Calculated properties

| Formula | Case | Method | Volume per cation site (at the transition state) [Å³] | C/a ratio (at the transition state) | Calculated band gap (at the transition state) [eV] |
|---|---|---|---|---|---|
| magnesium- and silicon-codoped wurtzite GaN, with 16.7% and 16.7% of cation sites occupied, respectively | (0001) film at -2% biaxial strain, one quasi-random Ga32Mg8Si8N48 cell, uniform polarization reversal through the layered hexagonal structure | r2SCAN+rVV10 | 22.00 | 1.703 | 2.06 |